First-principles data

r²SCAN+rVV10 predicts that a surface N atom (bonded to 2 Al, and to S of the adsorbate; 0.4 Å above the adsorbate-free surface's top heavy atom) beside reacted SF6 (split into F3S (on N) and 3 × F (on Al)) on bare AlN (10-10) substrate (1.08 nm⁻² coverage) (remark: other products may be lower) has a minimum bond distance r_min(N–Al) of 2.06 Å, a N-Al bond length (max) of 2.17 Å and a N–S bond length to the adsorbate of 1.44 Å.